At the DFT-PBEsol level, V4N2PAs in P-6m2 shows a bulk modulus K of 233 GPa.
At the DFT-PBEsol level, tetragonal Ga<sub>5</sub>PAs<sub>4</sub> in I-4m2 shows a bulk modulus K of 72 GPa.
According to DFT-PBEsol, orthorhombic TaNbPd<sub>4</sub> in Pmmm has a bulk modulus K of 227 GPa.
According to PET-OMat-S (machine-learned potential), orthorhombic CaLaSi<sub>2</sub> in Amm2 has a bulk modulus K of 60 GPa.
At the DFT-HSE06 level, EuLaPt₂Zn₂ in P-3m1 shows a bulk modulus K of 66 GPa.
According to DFT-PBEsol, cubic TiCu<sub>2</sub>Si in F-43m has a bulk modulus K of 154 GPa.
According to DFT-PBEsol, cubic ScZr<sub>3</sub>C in Pm-3m has a bulk modulus K of 125 GPa.
At the DFT-PBEsol level, cubic Sr<sub>3</sub>GaO in Pm-3m shows a bulk modulus K of 43 GPa.